crystal  method  height of Pd above the clean surface's top atoms [Å]  displacement of Pd from the lattice site [Å]  distance from Pd to the nearest N [Å]  distance from Pd to the nearest Ta [Å]  Bader charge of Pd [e]  largest displacement of a host atom [Å]
palladium replacing one tantalum atom 3.3 Å below the nitrogen-terminated (10-11) face of ε-phase TaN  rev-vdW-DF2  -3.05  0.35  2.13  2.66  -0.06  0.16